Calculated properties

[r²SCAN] RhCu4Au3 (space group I4/mmm, no. 139): states at Fermi level with spin-orbit coupling = 0.34 per eV per atom
[r²SCAN] Nb3WMn4 (space group Pmmm, no. 47): states at Fermi level with spin-orbit coupling = 0.39 per eV per atom, cohesive energy with spin-orbit coupling = 4.86 eV/atom
[r2SCAN+rVV10] Cs3Cu2NpBr9 (space group C2/m, no. 12): states at Fermi level with spin-orbit coupling = 0.30 per eV per atom
[r²SCAN] Sr3Au4Al7 (space group C2/m, no. 12): states at Fermi level with spin-orbit coupling = 0.37 per eV per atom